First-principles data

crystal, symmetry, case, theory, remark, "on-site magnetic moment of Ce in the -2 charge state, integrated over the PAW sphere [μ_B]"
beta-trisilicon tetranitride, P6_3/m, cerium substituting for silicon, r2SCAN meta-GGA, the spin is unsure, 1.17